At the r2SCAN+rVV10 + harmonic transition-state theory on rescaled r2SCAN geometries and vibrations level, S diffusing interstitially in titanium(IV) carbide (TiC) (Fm3̄m) (lowest-energy state has S occupying a C site with that C displaced, S₂ partial pressure 1 bar, assuming dilute solution and no compound) (remark: not checked against measurements; the lowest interstitial has a host atom off its site, which may take a high barrier to reach; in the undisturbed crystal it would dissolve less, bind to vacancies much more strongly and perhaps move faster; a lower path may have been missed; reaching this path from the most stable site may cost more) shows a log10 permeability in atoms/(m·s) at 100 °C of -91.0, a log10 permeability in atoms/(m·s) at 400 °C of -42.6 and a log10 permeability in atoms/(m·s) at 800 °C of -20.2.
At the HSE06 level, an O vacancy with 2 N in place of 2 O beside it near the interface of amorphous Al2O3 on amorphous InGaZnO4 (6.4 Å into the amorphous InGaZnO4 from interface 1) (remark: one site in one model; this method missed its lab check) shows an isotropic 14N hyperfine splitting constant of the atom bearing the most spin density, in the +5 charge state of 18.3 MHz.
According to G0W0@ωB97X-D3(BJ)//ωB97X-D3(BJ), gaseous RuMe(CO)2 (name: dicarbonyl(methyl)ruthenium) (remark: not checked against measurements) has a BE of occupied level 7 (levels counted from the highest, degeneracies grouped) of 9.8 eV, a BE of occupied level 8 (levels counted from the highest, degeneracies grouped) of 13.5 eV, a BE of occupied level 9 (levels counted from the highest, degeneracies grouped) of 15.5 eV, a BE of occupied level 10 (levels counted from the highest, degeneracies grouped) of 16.0 eV, a BE of occupied level 11 (levels counted from the highest, degeneracies grouped) of 18.8 eV and a BE of occupied level 12 (levels counted from the highest, degeneracies grouped) of 21.3 eV.
At the r²SCAN level, Mg dissolved in molybdenum monophosphide (MoP) (P6̄m2) (element-rich limits at μ_i = μ_i(pure element) or where a vacancy formation energy reaches zero, other compounds neglected) (remark: not checked against measurements) shows a Mo-rich equilibrium activation enthalpy of interstitial diffusion, with its most stable site as the zero of energy of 5.37 eV and a P-rich equilibrium activation enthalpy of interstitial diffusion, with its most stable site as the zero of energy of 6.78 eV.
At the LAK on r2SCAN geometries level, an O atom (bonded to 3 In; to 4 In without the defect; 3.41 Å from the defect) at an O vacancy (charge 0; the missing O was bonded to 1 In and 2 Ga; nearest metals Ga at 1.6 Å, In at 1.7 Å, Ga at 2.8 Å, Ga at 3.2 Å and Ga at 3.6 Å) in a-InGaZnO (In:Ga:Zn = 2:3:1) (remark: such values missed their lab check; a learned potential made the glass; includes a lasting rearrangement of the glass) shows a ¹⁷O quadrupolar coupling constant C_Q of 1.75 MHz.
At the r2SCAN+rVV10 level, one HCl molecule in amorphous SiO2 of ordinary density, built by bond switching (at one cell's lowest site, centred 2.74 Å from the nearest atom of the undisturbed glass, closest contact H to O 1.74 Å) (remark: not checked against measurements; the glass is a bond-switching model) shows an incorporation energy relative to the isolated gas species (negative if bound) of -0.38 eV and a zero-point energy correction to the solution energy of 0.06 eV.
According to HSE06, Cu on Hf's site in HfSiO4 (I41/amd) (charge 0, spin 3/2, about Cs symmetry) (remark: a lower, rearranged state exists; the ground state is unsure) has a sum of Cu atomic spin populations of 1.08 electrons, a sum of Hf atomic spin populations of -0.01 electrons, a sum of O atomic spin populations of 1.94 electrons and a sum of Si atomic spin populations of -0.01 electrons.
According to LAK on r2SCAN geometries, an O atom (bonded to 4 In; 2.86 Å from the defect) at an O vacancy holding one H (charge -1; as H on metal; the missing O was bonded to 2 In, 1 Ga and 1 Zn; nearest metals Zn at 2.0 Å, Ga at 2.1 Å, In at 2.3 Å, In at 2.5 Å and In at 3.2 Å) in a-InGaZnO (In:Ga:Zn = 3:1:1) (remark: such values missed their lab check; a learned potential made the glass; it may ionize in a larger cell; metals trap two of the electrons, and in HSE06 such forms are almost never as stable as charge +1) has a ¹⁷O quadrupolar coupling constant C_Q of 1.83 MHz.
According to r²SCAN, a Zn atom (bonded to 4 O; 2.38 Å from the defect) at interstitial H (charge +1; as a hydroxyl; nearest metals Zn at 2.4 Å, Zn at 2.5 Å, In at 2.6 Å, In at 2.7 Å and In at 2.7 Å) in amorphous In-Zn-O with In:Zn = 1:3 (remark: such values missed their lab check; a learned potential made the glass) has a zinc-67 quadrupolar coupling C_Q of 27.1 MHz and an EFG asymmetry parameter η of 0.64.
According to r2SCAN+rVV10, Y-substituted rutile TiO₂ (8-f.u. supercell, 2 Y_Ti, 1 oxygen vacancy) (pseudomorphic (110) film on MoO₂, lowest-energy arrangement identified, space group P1, parent rutile axes, a ≤ b) (remark: not checked against measurements; the rutile cell is partly reconstructed; functionals give different space groups; for one orientation of the dopants; the film keeps a shear from its dopants' order) has a unit cell parameter a of 4.833 Å, a cell parameter along the b axis of 5.364 Å and a c-axis length of 2.786 Å.
According to r2SCAN+rVV10, the reaction Si-CH3 + H2S → Si-SH + CH4 of one molecule with one Si-CH3 bond in organosilicate glass (SiCOH) with one methyl group to each Si (modelled as Si22C22O33H66) (at one 1.84 Å bond picked as typical, with the attacked Si bonded to O at 1.63, O at 1.63, O at 1.63 and C at 1.84 Å, and the leaving C to 3 H and 1 Si at angles of 111°, 111° and 111° to the bond, with the molecule beside it, before it reacts) (remark: the glass is a bond-switching model) has a separation between the Si under attack and the departing C of 1.85 Å, a separation between the Si under attack and the incoming molecule's S of 3.86 Å, a S(molecule)–H(transferred) distance of 1.34 Å and a distance d(C–H) between the leaving and transferred atoms of 2.87 Å.
At the r2SCAN ΔSCF level, a Zn atom (neighbours O at 1.87, 1.89 and 1.89 Å; nearest metal Zn at 2.86 Å; 2.53 Å from the defect) at an O vacancy (charge +2; the missing O was bonded to 1 In and 3 Zn; nearest metals Zn at 2.4 Å, Zn at 2.5 Å, Zn at 2.7 Å, Zn at 3.1 Å and In at 3.1 Å) in amorphous In-Zn-O with In:Zn = 1:5 (remark: not checked against measurements; a learned potential made the glass; includes a lasting rearrangement of the glass; without the cell's charged background, about 0.2 eV higher per unit of positive charge) shows a Zn 2p core-level binding energy shift relative to the Zn average in the defect-free film of 0.87 eV.
According to LDA, Ga/Y co-substituted AlN in the layered hexagonal phase, kept flat, with cation-site fractions of 16.7% and 16.7%, respectively (no applied stress, one SQS realization with cell contents Al₃₂Ga₈Y₈N₄₈) (remark: not checked against measurements) has an a lattice parameter of 3.392 Å and a unit-cell parameter c of 4.370 Å.
At the BEEF-vdW on rev-vdW-DF2 geometries level, an ordered monolayer of the thiol C6H5F9S (R-SH → RS* + ½ H2, R = 1H,1H,2H,2H-perfluorohexyl) on bare Ir(111) (2.24 molecules per nm², 1 per cell) (remark: this kind of calculation missed its lab check; such changes were mostly too negative) shows a coating-induced work function change of -0.36 eV.
At the DD-RSH-CAM level, the point defect As_O in tetragonal lead titanium oxide (P4mm) (site 1b, first coordination shell 1 × Ti, average site–Ti distance 1.76 Å) (remark: a further charge may be stable; this method missed its lab check) shows a maximum stable charge state, q_max of 7 e.
According to RPBE on r2SCAN geometries, In on Si's site in RuSi (Pm-3m) (rich limits set by the pure elements or spontaneous vacancies, ignoring other compounds) (remark: not checked against measurements) has a dissolution energy of In from bulk In (Ru-rich) of 1.68 eV and a dissolution energy of In from bulk In (Si-rich) of 2.15 eV.